First-principles data

Crystal & Space group & Method & Computed smallest direct gap [eV] \\
\hline
Ca2Y2O5 & R-3m & HSE06 & 5.89 \\